When the Fe2LaSi(11-20) surface (space group R3m) (5.9 Å film) is calculated with PBEsol, the N(E) within ~0.2 eV of EF is 0.907 states/eV per atom, the near-EF spin polarization is 2.61 % and the largest atomic spin magnetic moment is 1.956 μ_B.
When AlCu2Y3 (space group P4/mmm) is calculated with OFR2, the N(E) within ~0.2 eV of EF is 0.607 states/eV per atom.
We ran HSE06 on the Pd4P(001) surface (space group I41/a) (11.1 Å film) and found that its N(E) within ~0.2 eV of EF is 0.332 states/eV per atom.
When the Mg3Ba(0001) surface (space group P63/mmc) (5.4 Å film) is calculated with LDA (remark: doubtful), the N(E) within ~0.2 eV of EF is 0.787 states/eV per atom.
We ran LDA on GaNi4Ta (space group C2/m) and found that its N(E) within ~0.2 eV of EF is 0.551 states/eV per atom.
When a (100) film of BaCoNiP2 (about 8 Å thick, with Eu for the outermost Ba) is calculated with PBEsol, the N(E) within ~0.2 eV of EF is 0.753 states/eV per atom, the near-EF spin polarization is 22.35 % and the largest atomic spin magnetic moment is 6.761 μ_B.
When V2S3 (space group R-3c) is calculated with TM, the N(E) within ~0.2 eV of EF is 0.505 states/eV per atom.
We ran PBEsol on the GaRhY(010) surface (space group Pnma) (8.5 Å film) and found that its N(E) within ~0.2 eV of EF is 0.718 states/eV per atom.